C2Hf2NZr (space group #5) was studied in LDA (remark: doubtful: it includes the strain energy of another functional's geometry), where its ZrHf2N3–ZrHf2C3 mixing energy (Immm endmembers as reference) equals -54.91 meV atom⁻¹.